DFT results

Within PBE0, cubic SrTiO3 (Pm-3m) (-3% biaxial strain in the (111) plane) is found to have a computed band-gap energy of 4.0 eV. As measured, unstrained SrTiO3 (cubic perovskite, Pm-3m) has a band gap of 3.2 eV.
Within LDA, hafnium(IV) silicate (Cmmm) is found to have a unit-cell edge length a of 6.294 Å, a unit-cell parameter b of 6.456 Å, a c of 2.927 Å, a ρ of 7.555 g/cm³ and a mean NN distance of 1.836 Å. In experiments on HfSiO4 (hafnon (zircon type), I41/amd), the density is 6.97 g/cm³.
Within PBEsol, rock-salt SnSb (Fm-3m) (remark: doubtful) is found to have a density of states N(E) averaged over approximately E<sub>F</sub> ± 0.2 eV of 0.449 states/eV per atom.
AuMnSb (I-4m2) was studied in PBEsol, where its isotropic aggregate V<sub>S</sub> equals 1.483 km/s and its Debye temperature from elastic constants equals 179.8 K.
B3 aluminum monophosphide was studied in PBEsol, where its mean atomic volume equals 20 A^3/atom.
Ni<sub>3</sub>Cu<sub>3</sub>Sn<sub>2</sub> (Pmm2) (+2% biaxial strain in the (100) plane) was studied in PBEsol, where its density of states N(E) averaged over approximately E<sub>F</sub> ± 0.2 eV equals 0.530 states/eV per atom, its E<sub>strain</sub> equals 6.800 meV per atom and its average of the two in-plane principal stresses (tension taken as positive) equals 4.191 GPa.
ordered Hf<sub>0.5</sub>Zr<sub>0.25</sub>Ti<sub>0.25</sub>S<sub>0.5</sub>Se<sub>1.5</sub> (Cm) (+0.75% biaxial strain in the (100) plane) was studied in r²SCAN+D3(BJ), where its mean atomic volume equals 24 A^3/atom.
Within LDA, ordered Ga<sub>0.5</sub>Al<sub>0.5</sub>As<sub>0.5</sub>Sb<sub>0.5</sub> (I2<sub>1</sub>2<sub>1</sub>2<sub>1</sub>) is found to have a wavenumber of the lowest-lying optical phonon at the Brillouin zone centre (negative if imaginary) of 69.83 cm^-1.
Ag<sub>2</sub>Cu<sub>3</sub>NiSn<sub>2</sub> (Pm) (+3% biaxial strain in the (100) plane, other dimensions held) was studied in PBE, where its computed band-gap energy equals 0.0 eV.
B<sub>2</sub>NSb (P-4m2) was studied in WC, where its density of states N(E) averaged over approximately E<sub>F</sub> ± 0.2 eV equals 0.354 states/eV per atom and its mean Fermi velocity ⟨v<sub>F</sub>⟩ equals 6.454 10⁵ m/s.
Co2GeSi (P21) (-1.6% biaxial strain in the (100) plane) was studied in PBE, where its mean atomic volume equals 12 A^3/atom.
Within PBE+SOC, PtTa<sub>4</sub>C<sub>4</sub>Sn (P3m1) (at 4.5 GPa) is found to have a density of states N(E) averaged over approximately E<sub>F</sub> ± 0.2 eV of 0.552 states/eV per atom.
Within PBE+U, Na<sub>8</sub>Cu<sub>3</sub>V<sub>2</sub>O<sub>10</sub> (Cm) is found to have a net magnetic moment μ of 0.3 μB per atom.
Within MACE-MPA-0 (machine-learned potential), Pt<sub>6</sub>CuAl (P4/mmm) is found to have a ΔE<sub>f</sub> of -0.4 eV/atom.
Within PBE, a free-standing 2D crystal of ordered SnS<sub>0.5</sub>Se<sub>0.5</sub> is found to have a mean NN distance of 2.659 Å, a thickness between the outermost atoms of 2.812 Å, a unit-cell edge length a of 4.177 Å, a unit-cell parameter b of 4.417 Å and a Sn-site bond length averaged over the 3 nearest neighbours of 2.759 Å.
Within LDA, PtAg (P4/mmm) is found to have a mean atomic volume of 15 A^3/atom.